* Ti₃InS₆ (P3̄m1, no. 164): LDA density of electronic states g(E) within roughly 0.4 eV on either side of the Fermi level 0.410 states/eV per atom
* CrCdO₆I (112̄0) surface (P312, no. 149), 10.2 Å thick layer: r²SCAN (remark: not the ground state; doubtful: two programs disagree under PBEsol) maximum atom-resolved spin moment 2.441 μ_B
* Ti3MnFe2 (P4/mmm), Ni substituting for Mn, 1 in 4: HSE06 density of electronic states g(E) within roughly 0.4 eV on either side of the Fermi level 0.191 states/eV per atom, spin polarization ratio near the Fermi energy 15.53 %, net spin magnetic moment per cell 0.272 μ_B, maximum atom-resolved spin moment 0.652 μ_B
* B-Nb2O5 (C2/c), Se substituting for Nb, 1 in 8: HSE06 cell parameter a 12.76 Å, unit-cell parameter b 4.946 Å, lattice parameter c 5.552 Å, doped-site bond distance d_avg, averaged over the 6 nearest neighbours 2.059 Å, ΔV_atom/V_atom 0.894 %